Computed values

PET-OMat-S+D3(BJ) (machine-learned potential) predicts that hexagonal Hg3S2Se (P6_3mc) has a volume of 27.1 Å³ per atom.
PBEsol+DMFT predicts that trigonal VPt3Se6Te2 (P3m1) (uniaxial strain ε = -2% along [11-20]) has a largest paramagnetic-state d-shell local moment at long times of 2.039 μB and a largest instantaneous d-shell magnetic moment of 2.475 μB.